Simulation summary

amorphous HfO2 with 6.7 OH per nm², reaction O-[C3H9Si]* + ZrCl4 → O-ZrCl3* + [C3H9Si]Cl at a full inhibitor layer of (dimethylamino)trimethylsilane (bound by SiMe3(NMe2) + H* → SiC3H9* + C2H7N; 2.5 per nm²), 1.19 nm² cell, gas at 10 Pa by transition-state theory on optB88-vdW//r²SCAN+rVV10 (remark: not checked against measurements; one patch of a glass that a learned potential made; with estimated vibrations) => log k (base 10, k in s⁻¹) for the surface reaction from the adsorbed state at 250 °C 2.2
bare W(110), reaction Ta(NMe2)5 → Ta(NMe2)4* + NMe2* (Ta(NMe2)5 = pentakis(dimethylamido)tantalum) at a full inhibitor layer of (dimethylamino)trimethylsilane (bound by SiMe3(NMe2) → SiC5H14N* + ½ H2; 2.0 per nm²), less one molecule per cell,, 1.48 nm² cell, gas at 10 Pa by transition-state theory on optB88-vdW//r²SCAN+rVV10 (remark: not checked against measurements; its electronic state is in doubt; the top may be a constrained point on the way into the layer; with estimated vibrations) => log k (base 10, k in s⁻¹) for the surface reaction from the adsorbed state at 250 °C 0.4